| compound | space group | system | method | calculated widest gap in the density of states around E_F [eV] | calculated gap between the highest occupied and lowest unoccupied levels [eV] |
|---|---|---|---|---|---|
| NaHF2 | I4/mcm | - | TPSS | 7.662 | 7.662 |
| CaGeHgSe3 | #174 | aluminum on the germanium site (Al_Ge), substitution level 1/6 | optB88-vdW | 0.592 | 0.000 |